underdense amorphous InGaZnO₄ of density 4.75 g/cm³, O atom (bonded to 2 Ga and 1 Zn; 3.29 Å from the defect) at an O vacancy holding two H (charge +2; as one H on metal and a hydroxyl; the missing O was bonded to 1 Ga and 2 Zn; nearest metals Ga at 1.8 Å, Zn at 2.5 Å, Zn at 2.8 Å, In at 3.1 Å and Ga at 3.7 Å); DFT (r2SCAN) (remark: such values missed their lab check; a learned potential made the glass); ¹⁷O C_Q 4.12 MHz; η (EFG) 0.69